Calculations on W impurity in tantalum nitride (TaN) (P-62m, hexagonal) (chemical potentials bounded by the elemental phases or spontaneous vacancy formation, competing compounds not considered) with r2SCAN meta-GGA (remark: this method missed its lab check; may not be converged with the cell's size; this route is in doubt) yield an equilibrium activation energy for diffusion by the Ta vacancy mechanism, relative to its most stable site (Ta-rich limit) of 6.73 eV and an equilibrium activation energy for diffusion by the Ta vacancy mechanism, relative to its most stable site (N-rich limit) of 4.03 eV.